Simulation summary

* RhCd (P213): r2SCAN meta-GGA crystal density 10.62 g/cm3, average nearest-neighbor distance 2.714 Å, unit cell dimension a 5.125 Å, average Cd-site bond length (13 nearest neighbors) 2.940 Å